Calculated properties

Compound	Symmetry	Case	Functional	Remark	Specific surface energy [J/m2]
TiCoGe	P6$_3$mc, hexagonal	(10-10) face, 6.9 Å film	hybrid DFT (HSE06)	doubtful: it includes the strain energy of another functional's geometry	2.53